First-principles data

## trigonal Mg2Cd3HgTe6 in P3m1
GGA-PBEsol results
bulk modulus B: 40 GPa

## rhombohedral CaZrN2 in R-3m, 12 GPa
r2SCAN meta-GGA results
unit-cell edge length a: 3.251 Å
c lattice constant: 16.45 Å
density ρ: 5.270 g/cm³
average nearest-neighbour interatomic distance: 2.277 Å
shortest N–neighbor distance in the first coordination shell: 2.224 Å
distance from nitrogen to the furthest atom in its first coordination sphere: 2.434 Å

## Ra3Sr2CaSe3Te3 in Cm
r²SCAN+D3(BJ)-ATM results
remark: doubtful
conduction-band effective mass: 0.41 m₀

## cubic FeTaF6 in Fm-3m, -1% [001] uniaxial strain
r2SCAN meta-GGA results
average volume per atom: 16 Å³/atom

## tetragonal YAg3P in P4mm
GGA-PBEsol results
elastic stiffness c33: 127.7 GPa
elastic stiffness c44: 30.79 GPa
ħω_p (directional average): 4.573 eV
Drude plasma frequency for light polarized in the basal plane: 4.439 eV
c-axis Drude plasma frequency: 4.832 eV
ρ_0λ averaged over transport directions: 16.09 10⁻¹⁶ Ω m²

## tetragonal W4Ag in I4/m
EAM (force field) results
elastic stiffness c44: 133.2 GPa
ν (Hill average): 0.295
polycrystalline longitudinal elastic wave velocity v_l: 4.946 km/s
polycrystalline transverse sound velocity: 2.666 km/s
θ_D^el: 347.9 K

## orthorhombic BaPbIn2N2 in Imma
DFT-LDA results
computed band gap E_g: 0.0 eV

## tetragonal Sc5Y3N8 in P4mm
GGA-PBEsol results
elastic stiffness c44: 141.0 GPa
ν (Hill average): 0.201
polycrystalline longitudinal elastic wave velocity v_l: 8.538 km/s
polycrystalline transverse sound velocity: 5.223 km/s
θ_D^el: 741.0 K